Sc2SiGeSe6 [R3], (0001) biaxial strain, ε∥ = -4.5%, ε⊥ = 0 | HSE06+D3(BJ) (remark: without LO-TO splitting) | highest Γ-point phonon frequency: 488 cm-1
RhPb2 [I4/mcm] | HSE06 hybrid DFT | density of states within about 0.2 eV of the Fermi energy: 0.398 states/eV per atom
CaMgGa2 [Fm-3m] | r2SCAN meta-GGA | volume: 21.1 A^3/atom
BaHgSe2 [Amm2], +1% uniaxial deformation along [100] | GGA-PBEsol | lowest optical-branch frequency at the BZ center (negative for an imaginary mode): 25.86 cm-1
Al4N2PAs [I-4] | r2SCAN meta-GGA | max. Γ phonon freq. (computed cell): 613.8 cm-1
AgZnVO4 [I-4], (100) biaxial strain, ε∥ = +1.6%, ε⊥ = 0 | SevenNet-0 (machine-learned potential) | strain-induced change in total energy: 2.954 meV atom⁻¹ | mean in-plane stress σ∥ (positive = tensile): 1.799 GPa
Ag2HgSiS2Se2 [Fmm2] | PET-MAD-S 1.6+D3(BJ) (machine-learned potential) (remark: without LO-TO splitting) | highest Γ-point phonon frequency: 477 cm-1
Hg2SiS4 [I-42m] | DD-r2SCANH | calculated VBM–CBM gap: 2.43 eV